{"compound": "Ti₄Pt₄In₂BiSb", "space_group": "I4̄, #82", "method": "PET-MAD-S 1.6+D3(BJ) (machine-learned potential)", "volume per atom [Å3/atom]": 19.8}
{"compound": "LaIrSb", "space_group": "P63/mmc", "method": "optB88-vdW", "volume per atom [Å3/atom]": 25.1}